DFT results

At the ωB97M-V//ωB97X-D3(BJ) level, gaseous B(CF3)3 (name: tris(trifluoromethyl)borane) shows a B 2p component of the MO hosting the attached electron after geometry relaxation of the anion of 64 %, a F 2p component of the MO hosting the attached electron after geometry relaxation of the anion of 13 %, a C 2p component of the MO hosting the attached electron after geometry relaxation of the anion of 8 %, a weight of the relaxed anion's excess-electron orbital outside the span of the occupied free-atom shells of 12 % and a r_rms (added-electron orbital, anion at its optimized geometry) of 1.6 Å.
According to ωB97M-V//ωB97X-D3(BJ), gaseous BF2Cl (name: chlorodifluoroborane) (remark: the ion is at best metastable) has a B 2p component of the MO hosting the attached electron after geometry relaxation of the anion of 34 %, a B 2s component of the MO hosting the attached electron after geometry relaxation of the anion of 28 %, a F 2p component of the MO hosting the attached electron after geometry relaxation of the anion of 11 %, a Cl 3p component of the MO hosting the attached electron after geometry relaxation of the anion of 10 %, a weight of the relaxed anion's excess-electron orbital outside the span of the occupied free-atom shells of 17 % and a r_rms (added-electron orbital, anion at its optimized geometry) of 1.9 Å.
According to ωB97M-V//ωB97X-D3(BJ), gaseous BCl2I (name: dichloroiodoborane) has a B 2p component of the MO hosting the attached electron after geometry relaxation of the anion of 38 %, a Cl 3p component of the MO hosting the attached electron after geometry relaxation of the anion of 18 %, a B 2s component of the MO hosting the attached electron after geometry relaxation of the anion of 18 %, an I 5p component of the MO hosting the attached electron after geometry relaxation of the anion of 12 %, a weight of the relaxed anion's excess-electron orbital outside the span of the occupied free-atom shells of 14 % and a r_rms (added-electron orbital, anion at its optimized geometry) of 2.0 Å.
At the ωB97M-V//ωB97X-D3(BJ) level, gaseous BMe2(StBu) (name: (tert-butanethiolato)dimethylborane) (remark: the ion is at best metastable) shows a B 2p component of the MO hosting the attached electron after geometry relaxation of the anion of 57 %, a H 1s component of the MO hosting the attached electron after geometry relaxation of the anion of 14 %, a C 2p component of the MO hosting the attached electron after geometry relaxation of the anion of 8 %, a weight of the relaxed anion's excess-electron orbital outside the span of the occupied free-atom shells of 13 % and a r_rms (added-electron orbital, anion at its optimized geometry) of 2.3 Å.
According to ωB97M-V//ωB97X-D3(BJ), gaseous BMe2(SiCl3) (name: dimethyl(trichlorosilyl)borane) has a B 2p component of the MO hosting the attached electron after geometry relaxation of the anion of 52 %, a Si 3p component of the MO hosting the attached electron after geometry relaxation of the anion of 14 %, a H 1s component of the MO hosting the attached electron after geometry relaxation of the anion of 11 %, a Cl 3p component of the MO hosting the attached electron after geometry relaxation of the anion of 8 %, a weight of the relaxed anion's excess-electron orbital outside the span of the occupied free-atom shells of 12 % and a r_rms (added-electron orbital, anion at its optimized geometry) of 1.9 Å.
According to ωB97M-V//ωB97X-D3(BJ), gaseous BEtCl (name: chloro(ethyl)boron) has a B 2p component of the MO hosting the attached electron after geometry relaxation of the anion of 41 %, a B 2s component of the MO hosting the attached electron after geometry relaxation of the anion of 30 %, a Cl 3p component of the MO hosting the attached electron after geometry relaxation of the anion of 8 %, a H 1s component of the MO hosting the attached electron after geometry relaxation of the anion of 5 %, a weight of the relaxed anion's excess-electron orbital outside the span of the occupied free-atom shells of 11 % and a r_rms (added-electron orbital, anion at its optimized geometry) of 1.9 Å.
At the ωB97M-V//ωB97X-D3(BJ) level, gaseous BHMe (name: hydrido(methyl)boron) shows a B 2p component of the MO hosting the attached electron after geometry relaxation of the anion of 59 %, a B 2s component of the MO hosting the attached electron after geometry relaxation of the anion of 21 %, a H 1s component of the MO hosting the attached electron after geometry relaxation of the anion of 8 %, a weight of the relaxed anion's excess-electron orbital outside the span of the occupied free-atom shells of 10 % and a r_rms (added-electron orbital, anion at its optimized geometry) of 1.9 Å.
At the ωB97M-V//ωB97X-D3(BJ) level, gaseous BEt2Cl (name: chlorodiethylborane) (remark: the ion is at best metastable) shows a B 2p component of the MO hosting the attached electron after geometry relaxation of the anion of 60 %, a B 2s component of the MO hosting the attached electron after geometry relaxation of the anion of 7 %, a Cl 3p component of the MO hosting the attached electron after geometry relaxation of the anion of 7 %, a H 1s component of the MO hosting the attached electron after geometry relaxation of the anion of 7 %, a C 2p component of the MO hosting the attached electron after geometry relaxation of the anion of 4 % and a weight of the relaxed anion's excess-electron orbital outside the span of the occupied free-atom shells of 12 %.
According to ωB97M-V//ωB97X-D3(BJ), gaseous BH (name: boron monohydride) (remark: more diffuse functions might bind the anion more) has a B 2p component of the MO hosting the attached electron after geometry relaxation of the anion of 99 % and a r_rms (added-electron orbital, anion at its optimized geometry) of 2.3 Å.